First-principles data

Task: estimate the r²SCAN+rVV10 result for rhombohedral perovskite cesium tribromogermanate.
Answer: shear modulus 9.8 GPa, Young's modulus 24.0 GPa, Poisson ratio 0.23, density 4.24 g/cm³, hydrostatic bulk modulus 14.4 GPa and universal anisotropy index 0.90

Task: estimate the DFT (r2SCAN) result for Au6GaSr (space group R-3m, rhombohedral).
Answer: shear modulus 13.9 GPa, Young's modulus 39.8 GPa, Poisson ratio 0.43, density 12.7 g/cm³, hydrostatic bulk modulus 90.4 GPa and universal anisotropy index 10

Task: estimate the DFT (r2SCAN) result for SrLa2RhO6 (space group P21/c).
Answer: shear modulus 45.6 GPa, Young's modulus 123 GPa, Poisson ratio 0.35, density 6.46 g/cm³, hydrostatic bulk modulus 136 GPa and universal anisotropy index 1.1

Q: What does DFT (r2SCAN) give for Ni2S3Sr (space group P4_12_12, tetragonal)?
A: The shear modulus is 10.9 GPa, the Young's modulus is 30.8 GPa, the Poisson ratio is 0.41, the density is 4.15 g/cm³, the hydrostatic bulk modulus is 59.3 GPa and the universal anisotropy index is 4.2.

Q: What does DFT (r2SCAN) give for ClFO7Pb2Se2Ti (space group P2_1, monoclinic)?
A: The shear modulus is 25.4 GPa, the Young's modulus is 63.4 GPa, the Poisson ratio is 0.25, the density is 5.79 g/cm³, the hydrostatic bulk modulus is 40.2 GPa and the universal anisotropy index is 0.84.
Experiment gives it a density of 5.867 g/cm³ (monoclinic, calculated from X-ray cell).

Q: What does DFT (r2SCAN) give for Mo3Ta2V2 (space group C2/m, monoclinic)?
A: The shear modulus is 66.4 GPa, the Young's modulus is 182 GPa, the Poisson ratio is 0.37, the density is 11.4 g/cm³, the hydrostatic bulk modulus is 227 GPa and the universal anisotropy index is 0.66.

Q: What does DFT (r2SCAN) give for ordered IrIn0.2Al0.8 (space group P4/mmm, tetragonal)?
A: The shear modulus is 112 GPa, the Young's modulus is 289 GPa, the Poisson ratio is 0.29, the density is 13.9 g/cm³, the hydrostatic bulk modulus is 233 GPa and the universal anisotropy index is 0.10.

Q: What does r²SCAN+rVV10 give for C4H12AlN (space group P2_1/c, monoclinic)?
A: The shear modulus is 4.3 GPa, the Young's modulus is 10.9 GPa, the Poisson ratio is 0.29, the density is 1.06 g/cm³, the hydrostatic bulk modulus is 8.3 GPa and the universal anisotropy index is 2.3.

Task: estimate the DFT (r2SCAN) result for BiPd2Pt4 (space group C2/m, monoclinic).
Answer: shear modulus 27.5 GPa, Young's modulus 78.7 GPa, Poisson ratio 0.43, density 17.3 g/cm³, hydrostatic bulk modulus 185 GPa and universal anisotropy index 6.8

Task: estimate the DFT (r2SCAN) result for Co3Ga2Zr (space group P-3m1, trigonal).
Answer: shear modulus 80.6 GPa, Young's modulus 206 GPa, Poisson ratio 0.28, density 8.52 g/cm³, hydrostatic bulk modulus 156 GPa and universal anisotropy index 0.18

Q: What does DFT (r2SCAN) give for MgSc2Zr2 (space group P-3m1, trigonal)?
A: The shear modulus is 34.7 GPa, the Young's modulus is 88.2 GPa, the Poisson ratio is 0.27, the density is 4.10 g/cm³, the hydrostatic bulk modulus is 64.2 GPa and the universal anisotropy index is 0.71.

Q: What does DFT (r2SCAN) give for CaMnGa4 (space group Pmma)?
A: The shear modulus is 38.2 GPa, the Young's modulus is 93.7 GPa, the Poisson ratio is 0.23, the density is 5.69 g/cm³, the hydrostatic bulk modulus is 56.5 GPa and the universal anisotropy index is 0.28.

Q: What does DFT (r2SCAN) give for Ga4ScTa2 (space group I4/mmm, tetragonal)?
A: The shear modulus is 80.2 GPa, the Young's modulus is 202 GPa, the Poisson ratio is 0.26, the density is 9.51 g/cm³, the hydrostatic bulk modulus is 138 GPa and the universal anisotropy index is 0.61.

Task: estimate the r²SCAN+U result for AgF3Ni (space group Pnma, orthorhombic).
Answer: shear modulus 26.0 GPa, Young's modulus 72.0 GPa, Poisson ratio 0.38, density 6.11 g/cm³, hydrostatic bulk modulus 103 GPa and universal anisotropy index 0.19

Q: What does DFT (r2SCAN) give for Sc6Cu5Ge (space group Immm)?
A: The shear modulus is 42.4 GPa, the Young's modulus is 111 GPa, the Poisson ratio is 0.31, the density is 5.30 g/cm³, the hydrostatic bulk modulus is 95.2 GPa and the universal anisotropy index is 0.71.

Task: estimate the DFT (r2SCAN) result for RbNb2PS10 (space group Pc).
Answer: shear modulus 8.5 GPa, Young's modulus 21.6 GPa, Poisson ratio 0.27, density 2.96 g/cm³, hydrostatic bulk modulus 11.7 GPa and universal anisotropy index 5.5

Q: What does r²SCAN+rVV10 give for C20H12Cd3N2O12 (space group P-1, triclinic)?
A: The shear modulus is 15.9 GPa, the Young's modulus is 41.9 GPa, the Poisson ratio is 0.32, the density is 2.84 g/cm³, the hydrostatic bulk modulus is 28.1 GPa and the universal anisotropy index is 8.0.

Q: What does r²SCAN+rVV10 give for SbO2H5Cl6 (space group C2/c)?
A: The shear modulus is 6.0 GPa, the Young's modulus is 15.6 GPa, the Poisson ratio is 0.30, the density is 2.57 g/cm³, the hydrostatic bulk modulus is 13.2 GPa and the universal anisotropy index is 1.2.

Task: estimate the DFT (r2SCAN) result for ErGePd2 (space group Pnma, orthorhombic).
Answer: shear modulus 48.1 GPa, Young's modulus 129 GPa, Poisson ratio 0.34, density 10.5 g/cm³, hydrostatic bulk modulus 131 GPa and universal anisotropy index 0.18

Task: estimate the DFT (r2SCAN) result for AgLa2Mg4Ni (space group Amm2, orthorhombic).
Answer: shear modulus 25.0 GPa, Young's modulus 64.3 GPa, Poisson ratio 0.28, density 4.70 g/cm³, hydrostatic bulk modulus 49.5 GPa and universal anisotropy index 1.1

Q: What does r²SCAN+rVV10 give for SmGaSb2 (space group C2221)?
A: The shear modulus is 40.3 GPa, the Young's modulus is 101 GPa, the Poisson ratio is 0.26, the density is 7.46 g/cm³, the hydrostatic bulk modulus is 68.7 GPa and the universal anisotropy index is 0.38.
Experimentally, SmGaSb2 (C2221) has a density of 7.467 g/cm³ (orthorhombic, single crystal, calculated from lattice parameters, X-ray).

Q: What does DFT (r2SCAN) give for Al4Mn3 (space group C2/m, monoclinic)?
A: The shear modulus is 64.6 GPa, the Young's modulus is 150 GPa, the Poisson ratio is 0.16, the density is 4.49 g/cm³, the hydrostatic bulk modulus is 69.8 GPa and the universal anisotropy index is 1.2.

Q: What does DFT (r2SCAN) give for AgMn2Se4 (space group Fd-3m, cubic)?
A: The shear modulus is 14.6 GPa, the Young's modulus is 40.7 GPa, the Poisson ratio is 0.40, the density is 5.70 g/cm³, the hydrostatic bulk modulus is 64.8 GPa and the universal anisotropy index is 1.3.

Task: estimate the r²SCAN+rVV10 result for Al4SrTe7 (space group Pmn2_1, orthorhombic).
Answer: shear modulus 8.8 GPa, Young's modulus 22.7 GPa, Poisson ratio 0.29, density 4.43 g/cm³, hydrostatic bulk modulus 18.0 GPa and universal anisotropy index 2.0